DFT results

| crystal | symmetry | system | method | result | measured |
|---|---|---|---|---|---|
| Cu5InTe4 | P-42m | - | r²SCAN+rVV10 | magnetization M 0.0 Bohr magnetons per atom | - |
| GdIn₂O₄ | P31m, trigonal | - | r2SCAN | formation energy from the elements -2.4 eV atom⁻¹ | - |
| InMn₃Pd₄ | Pmma, orthorhombic | (012) facet | r2SCAN | surface energy 1.4 J/m2 | - |
| Co₇K₅O₁₂ | P1, triclinic | - | r²SCAN+U | formation energy from the elements -1.3 eV atom⁻¹ | - |
| VF4 | P21/c | - | r2SCAN | crystal density 3.30 g/cm³; signed distance to the hull of all other phases (positive above) -30 meV atom⁻¹; energy of cohesion 4.74 eV atom⁻¹ | density 3.15 g/cm³ (293 K, pyknometry), cohesive energy 4.63 eV per atom (heats of formation) |
| AgF₆Fr₂Ga | Fm-3m, cubic | - | HSEsol | formation energy from the elements -2.5 eV atom⁻¹ | - |
| AlLiSe₄Ti | I-4, tetragonal | - | HSEsol | volume per atom 25 Å^3/atom | - |
| Mg2CoSe3 | Imm2 | - | r²SCAN+rVV10 | maximum local moment m_max 2.39 Bohr magnetons; μ_0M_s 0.00 T; energy of the lowest non-ferromagnetic order relative to the ferromagnetic state -41 meV per magnetic atom | - |